Within r2SCAN+U, LiCrV(PO4)2(OH)2 (P1, triclinic) is found to have an effective valence band density of states (300 K) of 2.2e+20 cm^-3, an energy separation to the next valence band of the same spin of 0.14 eV and an energy offset to the valence-band maximum of the other spin channel of 1.00 eV.

YCu2Au4Al (R-3m) was studied in r2SCAN, where its heat of formation equals -0.4 eV/atom.

Within r2SCAN, BaCu6P2 (P4/mmm) is found to have a CIELAB lightness L* of 73, an a* coordinate in CIELAB color space of -1, a b* (CIELAB color) of 8 and a C* value in CIELAB color space of 8.

La2ZrTiIr2 (Ibam, orthorhombic) was studied in r2SCAN, where its mean Bader atomic volume of lanthanum equals 25.0 Å3, its mean Bader atomic volume of zirconium equals 15.5 Å3, its mean Bader atomic volume of titanium equals 10.8 Å3 and its mean Bader atomic volume of iridium equals 32.9 Å3.

Rb2Ag2ZrSeS3 (P1) was studied in HSE06, where its theoretical E_g equals 2.9 eV.

TiFeRuIr (F-43m, cubic) was studied in r2SCAN, where its density of states at the Fermi level with spin-orbit coupling equals 0.23 per eV per atom and its cohesive energy E_c including the spin-orbit interaction equals 5.98 eV/atom.

Within r2SCAN+rVV10, BaCaAuSb (F-43m, cubic) is found to have a n(Ba 5p) per atom summed over filled states of 6.0, a Ba 5p-band center vs. VBM (occupied states) of -13.45 eV, a n(Au 5d) per atom summed over filled states of 9.9, an Au 5d-band center vs. VBM (occupied states) of -3.81 eV, a n(Sb 5s) per atom summed over filled states of 1.8 and a Sb 5s-band center vs. VBM (occupied states) of -8.48 eV.

Within r2SCAN, NiS (P42/mnm, tetragonal) is found to have a Ni-3d N(E_F) per eV per Ni atom of 0.79 and a S-3p N(E_F) per eV per S atom of 0.46.

NaH2SI (Pmma, orthorhombic) was studied in r2SCAN+rVV10, where its H NQCC (absolute value) equals 0.137 MHz, its highest pure quadrupole resonance frequency of hydrogen equals 0.108 MHz, its electric field gradient V_zz at S equals -20.5 ×10²¹ V/m², its (V_xx − V_yy)/V_zz at the S site equals 0.66, its S NQCC (absolute value) equals 34.3 MHz and its highest pure quadrupole resonance frequency of sulfur equals 18.4 MHz.

Cu2CoBr6 (Ibam, orthorhombic) was studied in r2SCAN+U+rVV10, where its Co NQCC (absolute value) equals 40.8 MHz and its highest pure quadrupole resonance frequency of cobalt equals 8.74 MHz.

Sc4Co2Ir (R-3m, rhombohedral) was studied in r2SCAN, where its magnetization M equals 0.0 μ_B/atom.

Within r2SCAN+rVV10, KBr4 (P-1, triclinic) is found to have a mean Bader atomic volume of potassium of 21.6 Å3 and a mean Bader atomic volume of bromine of 36.2 Å3.

Within r2SCAN, Sr2PtZn3Ga4 (P-4m2, tetragonal) is found to have a density of states at the Fermi level with spin-orbit coupling of 0.42 per eV per atom.

ScRh4Sn2 (R-3m) was studied in r2SCAN, where its D(E_F) equals 0.27 per eV per atom.

AgCuGaF6 (C2/c, monoclinic) was studied in r2SCAN, where its hole effective mass along a direction 8° from [10−1] equals 3.8 m₀, its effective mass of holes in the b direction equals 6.2 m₀ and its hole effective mass along a direction 26° from [101] equals 33 m₀.

Pt2RhGa (P4/mmm, tetragonal) was studied in r2SCAN, where its n(Pt 5d) per atom summed over filled states equals 8.9, its occupied Pt 5d band centre relative to E_F equals -3.58 eV, its n(Rh 4d) per atom summed over filled states equals 8.3, its occupied Rh 4d band centre relative to E_F equals -2.46 eV, its n(Ga 4s) per atom summed over filled states equals 1.2 and its occupied Ga 4s band centre relative to E_F equals -6.98 eV.

Within r2SCAN, Au2RhIn (P4/mmm) is found to have an ε_2^inter(3 eV) of 16 and an ε_2^inter(5 eV) of 8.0.

Within r2SCAN, Y2FeCo3Si4 (P-4m2) is found to have an Y-4d N(E_F) per eV per Y atom of 0.44, a Fe-3d N(E_F) per eV per Fe atom of 0.77, a Co-3d N(E_F) per eV per Co atom of 0.55 and a Si-3p N(E_F) per eV per Si atom of 0.15.

Within r2SCAN, Zr3NiIr2Al3 (P-62m, hexagonal) is found to have an optical absorption per unit volume of a small spherical particle in water between 400 and 700 nm of 12 μm²/μm³ and an optical absorption per unit volume of a small spherical particle in water between 700 and 1350 nm of 4.1 μm²/μm³.

Within r2SCAN, Fe2Pt3Al (Cmmm, orthorhombic) is found to have a density of states at the Fermi level with spin-orbit coupling of 0.43 per eV per atom and a cohesive energy E_c including the spin-orbit interaction of 5.27 eV/atom.

Ba4Te2SeS (P2/m, monoclinic) was studied in r2SCAN+rVV10, where its volume per atom equals 39 Å³/atom.

Within r2SCAN, Mg2Zn2Ga7 (C2/m, monoclinic) (remark: metallic, and in good metals electrons carry most of the heat) is found to have a ratio of bulk to shear moduli (K/G) of 2.83, a longitudinal sound velocity v_L of 3.92 km/s, a S-wave velocity V_S of 1.92 km/s, a Debye velocity of 2.16 km/s, a T_D of 243 K and a minimum lattice thermal conductivity of 0.62 W/m-K.

Sr2Ge3O8 (P21/c, monoclinic) was studied in r2SCAN, where its electron band mass equals 0.47 m₀.

Ca3Ag3Zn8 (Immm, orthorhombic) was studied in r2SCAN, where its heat of formation equals -0.3 eV/atom.

Within HSE06, YHS (P-6m2) is found to have a theoretical E_g of 2.5 eV.

Within r2SCAN, LuAlO3 perovskite is found to have a Bader partial charge averaged over Lu sites of 2.21 e, a Bader partial charge averaged over Al sites of 2.59 e and a Bader partial charge averaged over O sites of -1.60 e.

Within r2SCAN, Sc2Pt2CuZn (Ibam, orthorhombic) is found to have a density of states at the Fermi level with spin-orbit coupling of 0.54 per eV per atom and a cohesive energy E_c including the spin-orbit interaction of 4.82 eV/atom.

Fe5RhPd4 (P4/mmm, tetragonal) was studied in r2SCAN, where its μ_0M equals 1.55 T and its spin polarization ratio at the Fermi level equals -64 %.

Ce2Co3Ge5 (Ibam, orthorhombic) was studied in r2SCAN (remark: metallic, and in good metals electrons carry most of the heat), where its ratio of bulk to shear moduli (K/G) equals 1.58, its longitudinal sound velocity v_L equals 4.92 km/s, its S-wave velocity V_S equals 2.88 km/s, its Debye velocity equals 3.19 km/s, its T_D equals 372 K and its minimum lattice thermal conductivity equals 0.91 W/m-K.

Within r2SCAN, Nb2V3W2 (C2/m) is found to have a reflectivity for light of wavelength 450 nm of 56 %, a reflectivity for light of wavelength 550 nm of 59 %, a reflectivity for light of wavelength 633 nm of 60 % and a reflectivity for light of wavelength 650 nm of 61 %.

NiRu3As8 (P2/m, monoclinic) was studied in r2SCAN, where its mean Bader atomic volume of nickel equals 11.4 Å3, its mean Bader atomic volume of ruthenium equals 15.6 Å3 and its mean Bader atomic volume of arsenic equals 17.8 Å3.

Within r2SCAN, SiO2 (C2221, orthorhombic) is found to have an E(VB) − E(VB−1) of 0.05 eV.